Calculated properties

Task: estimate the HSE06 result for V_N–F_O in orthorhombic Si2N2O (disilicon dinitride oxide) (Cmc2_1) (charge +1, spin 1/2, about C1 symmetry, nucleus: Si with 2 N at 1.72 to 1.73 Å, 2.65 Å from the atom with the most spin) (remark: this charge is never the stable one; the isotropic part lacks core polarization).
Answer: A_iso(²⁹Si) 107 MHz and b(²⁹Si) (A∥ = a + 2b) -21.2 MHz

Q: What does r²SCAN ΔSCF on r²SCAN+rVV10 geometries give for a C atom (in C8H24N4Zr; bonded to 3 H and N; one of 8 alike) of reacted Zr(NMe2)4 (split into C6H18ClN3Zr (with Cl from the slab, with no bond to the surface) and C2H6N (on Si)) on Si(100)-(2×1), with one Cl on each dimer atom (coverage 0.85 per nm²) (remark: not checked against measurements; other products may be lower)?
A: The C 1s CLS (reference: C coordinated to 3 H and 1 N in a free Zr(NMe2)4 molecule) is 0.20 eV, the C 1s core-level shift excluding final-state screening (vs. C coordinated to 3 H and one N in Zr(NMe2)4 gas) is 1.23 eV and the final-state (screening) part of the C 1s shift (relative to C bonded to 3 H and N in gaseous Zr(NMe2)4) is -1.03 eV.

Q: What does rev-vdW-DF2 give for the reaction Ni(dmap)* + H* → Ni* + Hdmap* on Ni(111) (Hdmap: 1-dimethylamino-2-propanol, dmap: 1-dimethylamino-2-propoxide) (remark: this method missed its lab check)?
A: The ΔE‡ from the separately adsorbed reactants is 1.72 eV.

Q: What does PBEsol give for the Sr4Hf3O10 member of the Ruddlesden-Popper homologous series (sp. gr. P21/c, zero external stress, indexed on the ideal Ruddlesden-Popper cell, b ≥ a) (remark: the same calculation in r2SCAN+rVV10 missed its lab check; the Ruddlesden-Popper cell can't hold tilts that may lower it)?
A: The frequency of the soft mode polarized along a is 175 cm^-1, the frequency of the b-polarised soft phonon is 175 cm^-1, the soft-mode frequency (E ∥ c) is 143 cm^-1, the Δε_soft/ε_ion along a is 0.14, the soft-mode dielectric strength normalised to the sum over all polar phonons (E ∥ b) is 0.14 and the soft-mode fraction of the ionic dielectric constant along c is 0.17.